Simulation summary

r2SCAN meta-GGA run on Rb3Ta2AsS11 (Cc) finished: cohesive energy per atom = 4.12 eV/atom
RPA run on YRh2 (Fd-3m), on the r2SCAN structure finished: cohesive energy per atom = 5.91 eV/atom
r2SCAN meta-GGA run on B2 YMg (Pm-3m) finished: cohesive energy per atom = 3.03 eV/atom
r2SCAN+rVV10 run on tetragonal pentamolybdenum trisilicide finished: cohesive energy per atom = 5.97 eV/atom
r2SCAN meta-GGA run on cubic thallium(I) iodide finished: cohesive energy per atom = 2.41 eV/atom [experiment: cohesive energy 98.9 kcal/mol (CsCl type)]
r2SCAN meta-GGA run on Ni2NbAl (Fm-3m) finished: cohesive energy per atom = 5.28 eV/atom
r2SCAN meta-GGA run on manganese(II) sulfate (Cmcm, No. 63) finished: cohesive energy per atom = 4.62 eV/atom
r2SCAN meta-GGA run on AlB2-type yttrium diboride (P6/mmm, No. 191) finished: cohesive energy per atom = 6.12 eV/atom
r2SCAN meta-GGA run on chalcopyrite AgAlSe2 (I-42d) finished: cohesive energy per atom = 3.62 eV/atom
r2SCAN meta-GGA run on CdI2-type magnesium iodide finished: cohesive energy per atom = 2.64 eV/atom [experiment: cohesive energy 180 kcal/mol]
RPA run on intermetallic RhSn2 (I4/mcm, No. 140), at the r2SCAN geometry finished: cohesive energy per atom = 4.56 eV/atom
r2SCAN+rVV10 run on cesium hydroxide (Cmc21, No. 36) finished: cohesive energy per atom = 3.45 eV/atom